crystal & space group & functional & remark & E_f [eV per atom] & expt. \\
\hline
Y2Se3 & R-3 & r2SCAN & - & -2.19 & - \\
TaWCo9Cu & R3m & HSE06 & - & 0.10 & - \\
ordered Zn0.4Hg0.6S0.2Se0.8 & R3m & r2SCAN & - & -0.44 & - \\
HfRh6Ga & P4/mmm & r2SCAN & - & -0.55 & - \\
Pb6CdSnSe8 & P2/m & BEEF-vdW & - & -0.56 & - \\
Al5NPAs3 & Imm2 & HSE06 & - & -0.62 & - \\
Ag3AuIn8 & I4122 & PET-MAD-S 1.6 (machine-learned potential) & - & -0.07 & - \\
Au2InBi & Pmmm & PET-OMat-S (machine-learned potential) & - & -0.08 & - \\
YTi3N4 & P63/mmc & PET-OMAD-S (machine-learned potential) & - & -1.87 & - \\
Mg2BeCd2HgS6 & Pm & r2SCAN & - & -1.00 & - \\
La3Sb2Te & P63/mmc & r2SCAN & - & -1.66 & - \\
Al7P2NSb4 & R3m & r2SCAN & - & -0.26 & - \\
Sb4Te2S & R-3m & PET-OMat-S+D3(BJ) (machine-learned potential) & doubtful: it relaxed to a cell whose proportions differ from the given one's by over 8% & -0.13 & - \\
BaCdAsF & P4/nmm & PBEsol+D3(BJ) & - & -1.90 & - \\
RuCu5 & P4/mmm & r2SCAN+SOC & - & 0.12 & - \\
CsKBa2Sb2 & P-6m2 & SevenNet-l3i5 (machine-learned potential) & - & -0.77 & - \\
Ti3Sb & Cmcm & PBEsol & - & -0.41 & - \\
Ag3AlGa2S6 & P31c & rSCAN & doubtful: it includes the strain energy of another functional's geometry & -0.63 & - \\
Mg2TiNbIr2Zn2 & P-4m2 & r2SCAN+SOC & - & -0.44 & - \\
ordered Al0.25Ga0.75P0.5As0.5 & R3m & r2SCAN-L & doubtful: it includes the strain energy of another functional's geometry & -0.50 & - \\
indium mononitride (InN) & R3m & MACE-MPA-0 (machine-learned potential) & - & 0.04 & InN (wurtzite, P63mc): formation enthalpy -4.6 kcal/mol (298 K) \\
ScSnH5 & Immm & RPA@r2SCAN & - & 0.19 & - \\
B2 VRu & Pm-3m & r2SCAN & - & -0.29 & - \\
SrCoPdO6 & P-31c & BEEF-vdW & - & -1.08 & - \\